Calculated properties

Calculations on the band of the bend of CH bonded to two C and Hf (mixed with the C-C stretch of CH bonded to two C and Hf; the highest in wavenumber of 6 such; 2 modes per cell) at the reacting site after the step O-H* + (O)2Hf(C5H5)(NMe2)* → (O)3Hf(C5H5)* + HNMe2 (earlier: HfCp(NMe2)3 binds at O-H and loses NMe2 as HNMe2, then the grafted group loses NMe2 as HNMe2 to another O-H) on amorphous SiO₂ with a surface OH density of 4.1 nm⁻² (cell area 1.5 nm²) with PBEsol (remark: such values missed their lab check in r2SCAN+rVV10; one small patch, and a learned potential made the glass; the product may have lower forms) yield a harmonic wavenumber (intensity-weighted mean) of 1426 cm-1.